Computed values

* Sc2LiAgHf2Se8 (space group Imm2): BLYP formation energy -1.50 eV/atom
* HfZrPd₂Ge₂ (space group Pmn2₁, no. 31): r2SCAN+D3(BJ)+SOC formation energy -0.93 eV/atom
* AgNCO (space group Cmcm): vdW-DF2 formation energy 0.20 eV/atom
* Ag5F6 (space group C2/m): GGA-PBEsol formation energy -0.91 eV/atom